Simulation summary

HfNbO4 [P-4m2] was studied in r2SCAN meta-GGA, where its near-Fermi-level density of states (DOS, window half-width ≈ 0.2 eV) equals 0.664 states/eV per atom.
Within GGA-PBEsol, ordered W0.5Mo0.5N [P3m1, No. 156] (+1% equibiaxial strain in (0001)) is found to have a mean atomic volume of 10.1 Å^3/atom.
Within GGA-PBEsol, ordered Ge0.25Si0.75 [Cm, No. 8] is found to have a shortest Si nearest-neighbour distance of 2.347 Å and a largest Si–ligand distance in the first coordination shell of 2.415 Å.
Co4GeBi [P-6m2] was studied in GGA-PBE, where its mean atomic volume equals 13.4 Å^3/atom.
Within DFT-LDA, zinc-blende Sn0.5Ge0.5 is found to have a near-Fermi-level density of states (DOS, window half-width ≈ 0.2 eV) of 0.055 states/eV per atom.
Within GGA-PBE, VNbN2 [P-6m2, No. 187] is found to have a formation energy from the elements of -1.12 eV/atom.
β′-ZnAu was studied in GGA-PBEsol (remark: without LO-TO splitting), where its top zone-centre optical mode equals 143 cm^-1.
Within GGA-PBEsol, Hf3Si3N8 [R3, No. 146] is found to have a formation energy from the elements of -1.30 eV/atom.
Within MEAM (force field), MnFeCo3Ni3 [P-4m2] is found to have a bulk modulus K of 195 GPa.
Within PET-OMat-S (machine-learned potential), InAg2 [P6_3/mmc, No. 194] is found to have a mean atomic volume of 19.8 Å^3/atom.
Within DFT-LDA, InAlZrC [P-6m2, No. 187] is found to have a near-Fermi-level density of states (DOS, window half-width ≈ 0.2 eV) of 0.527 states/eV per atom.
ordered GeS0.125Se0.5Te0.375 [Pm, No. 6] (uniaxial strain ε = +3% along [010]) was studied in DFT-LDA, where its reciprocal of the direction-averaged inverse hole effective mass equals 0.386 m_0.